DFT results

Crystal; System; Method; Remark; log10[k(250 °C)/s⁻¹] for the adsorbed precursor state reacting
amorphous SiO2 film surface with an areal OH density of 4.1/nm²; "reaction O-H* + RuCpEt(CO)2 → O-Ru(C5H5)(CO)2* + C2H6 (RuCpEt(CO)2 = dicarbonyl(cyclopentadienyl)(ethyl)ruthenium) at a full inhibitor layer of (dimethylamino)trimethylsilane (bound by SiMe3(NMe2) + H* → SiC3H9* + C2H7N; 2.8 per nm²), less one molecule per cell,, surface cell area 1.45 nm², p = 10 Pa"; transition-state theory on ωB97M-V//r²SCAN+rVV10; "not checked against measurements; a spectator ligand has slipped on or left its metal; one patch of a glass that a learned potential made; the slab has a lower form; with estimated vibrations"; -14.6
amorphous Si3N4 with 4.3 F and 4.3 NH per nm²; reaction HfCl4 → HfCl3* + Cl* (opening one of the surface's Si-N bonds), 1.16 nm² cell, gas at 10 Pa; transition-state theory on HSE06-D3(BJ)//r²SCAN+rVV10; "r2SCAN+rVV10 missed its lab check on sticking probabilities; its edge-sharing tetrahedra may be unusually reactive; one patch of a glass that a learned potential made; the saddle covers only part of the step; the slab has a lower form; with estimated vibrations"; -0.1
amorphous HfO2 film surface with an areal OH density of 6.7/nm²; "reaction O-H* + Hf(MeCp)2Me(OMe) → O-Hf(MeCp)2(OMe)* + CH4 (Hf(MeCp)2Me(OMe) = methoxo(methyl)bis(methylcyclopentadienyl)hafnium) at a full inhibitor layer of acetic acid (bound by AcOH + OH* → C2H3O2* + H2O; 6.7 per nm²), less one molecule per cell,, surface cell area 1.19 nm², p = 10 Pa"; transition-state theory on rev-vdW-DF2//r²SCAN+rVV10; "not checked against measurements; a lower path may exist; a spectator ligand has slipped on or left its metal; a surface atom is drawn up, over an unknown barrier; an unconfirmed saddle; one patch of a glass that a learned potential made; with estimated vibrations"; -7.0
amorphous Al2O3 film surface with an areal OH density of 7.2/nm²; "reaction W(CO)6 → W(CO)5* + CO at a full inhibitor layer of aniline (bound by aniline + OH* → C6H6N* + H2O; 4.5 per nm²), less one molecule per cell,, surface cell area 1.11 nm², p = 10 Pa"; transition-state theory on rev-vdW-DF2//r²SCAN+rVV10; "not checked against measurements; from a constrained structure, not a true saddle; one patch of a glass that a learned potential made; the slab has a lower form; with estimated vibrations"; -15.7